As substitutional at the Se site of freestanding single-layer 2H-MoSe2; hybrid DFT (HSE06) (remark: such sites, shapes and spins missed their lab check); distance from the As atom to its nearest neighbour, Mo (charge +1) 2.56 Å; Bader charge of the As atom (charge +1) -0.24 e; net spin moment (charge 0) 1 μB; distance from the As atom to its nearest neighbour, Mo (charge 0) 2.53 Å; Bader charge of the As atom (charge 0) -0.29 e; net spin moment (charge -1) 0.0 μB